r²SCAN gives La3Ga3Al2SnO14 (10-11) in P321, no. 150 a surface energy of 1.40 J/m2.
r²SCAN predicts that Sn4GeSbI (013) in Fdd2, no. 43 has a surface energy of 0.25 J/m2.
r2SCAN+rVV10 predicts that MoTeSe (11-28) in P63mc, no. 186 has a surface energy of 0.87 J/m2.
r²SCAN predicts that ordered Sn0.5Ge0.5Te (12-32) in R3m, no. 160 has a surface energy of 0.26 J/m2.